DFT results

Task: estimate the r²SCAN result for the 36 Zn atoms in amorphous Ga-Zn-O with Ga:Zn = 1:1 (quenched structure 7, no defects) (remark: such values missed their lab check; a learned potential made the glass).
Answer: site-averaged absolute value of C_Q for ⁶⁷Zn (all Zn sites) 22.2 MHz, average magnitude of C_Q(⁶⁷Zn) for the 30 Zn atoms bonded to 4 O 23.1 MHz and average magnitude of C_Q(⁶⁷Zn) for the 6 Zn atoms bonded to 5 O 17.5 MHz

Q: What does r²SCAN give for a Ga atom (bonded to 4 O; 2.67 Å from the defect) at an O vacancy (charge +2; the missing O was bonded to 3 Ga; nearest metals Ga at 2.3 Å, Ga at 2.4 Å, Ga at 2.7 Å, Zn at 2.9 Å and Ga at 3.1 Å) in amorphous Ga-Zn-O with Ga:Zn = 2:1 (remark: not checked against measurements; a learned potential made the glass; includes a lasting rearrangement of the glass; without the cell's charged background, about 0.2 eV higher per unit of positive charge; with the core hole its sign may differ)?
A: The initial-state Ga 1s core-level shift (CLS) from the mean Ga binding energy in the defect-free film is 0.58 eV and the defect-induced initial-state shift in the Ga 1s binding energy of the same atom is 0.68 eV.

Task: estimate the ωB97M-V//ωB97X-D3(BJ) result for the gas-phase dissociation Co(CO)(NO)(py)⁺ → Co(NO)(py) + CO⁺ (py: pyridine) (remark: not checked against measurements; the double hybrid and the other functionals disagree; spin-contaminated).
Answer: dissociation energy D_0 9.24 eV

Task: estimate the r²SCAN result for Ga migration by the vacancy mechanism in WC [P-6m2] (on W's site, paired with a vacancy of W) (remark: not checked against measurements).
Answer: solute–vacancy binding energy (positive = attractive) 0.70 eV

Task: estimate the B3LYP-D4/C-PCM result for the third transition state in the aqueous cleavage of the Si-Ge bond of Si(GeH3)(OH)2-GeH3 (a cluster model of SiGe) by F⁻ (no further explicit waters, etchant at 1 mol/L, associative path; at this point: H transfer).
Answer: Si–Ge distance to the leaving group 4.138 Å and imaginary frequency (absolute value) 1354 cm⁻¹

Q: What does optB86b-vdW give for a 3-layer WSe2 nanosheet with mirror-symmetric AbA–BcB–AbA stacking (anion positions in capital letters, lowest atomic plane first) (remark: not checked against measurements; sensitive to the choice of valence shells)?
A: The Eb per interface is 24.75 meV/Å².

Task: estimate the r2SCAN on HSE06 geometries result for the N–N complex (N_O–N_O) in anatase titania (charge +1, spin 1/2, about Cs symmetry, nucleus: O with 3 Ti at 1.84 to 1.95 Å, 2.63 Å from the atom with the most spin) (remark: this charge is never the stable one).
Answer: ¹⁷O quadrupolar coupling constant CQ -0.83 MHz and net spin within the atom's Voronoi cell 0.007 electrons

Q: What does HSE06 give for Ni substituting for Si in Si2N2O (disilicon dinitride oxide) [Cmc2_1] (charge -2, spin 1, about C1 symmetry, nucleus: Si with 1 O at 1.65 Å and 3 N at 1.65 to 1.76 Å, 2.99 Å from the atom with the most spin)?
A: The net spin within the atom's Voronoi cell is 0.005 electrons, the s-projected spin magnetization within the atom's PAW sphere is -0.001 electrons, the p-orbital spin population in the atom's PAW sphere is 0.001 electrons and the d-orbital spin population in the atom's PAW sphere is 0.003 electrons.